First-principles data

Compound; Case; Method; Remark; Log10 of the rate of crossing the barrier in s⁻¹ (from the gas at 1 Torr, per free site, 100 °C); Log10 of the rate of crossing the barrier in s⁻¹ (from the gas at 1 Torr, per free site, 200 °C); Log10 of the rate of crossing the barrier in s⁻¹ (from the gas at 1 Torr, per free site, 300 °C); Log10 of the rate of crossing the barrier in s⁻¹ (from the gas at 1 Torr, per free site, 400 °C); Log10 of the rate constant of crossing the barrier in s⁻¹ (from the adsorbed state, 100 °C); Log10 of the rate constant of crossing the barrier in s⁻¹ (from the adsorbed state, 200 °C)
SiO2(101) (α-cristobalite, 4.9 single silanols/nm²); "reaction O-Pd(acac)* + HCOOH → O-Pd(O2CH)* + Hacac (co-reactant's ligand exchange; following O-H* + Pd(acac)2 → O-Pd(acac)* + Hacac; the grafted Pd is bonded to one O and one OH of the surface), cell area 1.63 nm²"; transition-state theory on rev-vdW-DF2//r2SCAN+rVV10; "r2SCAN+rVV10 missed its lab check on barriers; the products lie above the transition state"; -4.6; -3.4; -2.6; -2.1; -3.3; 0.1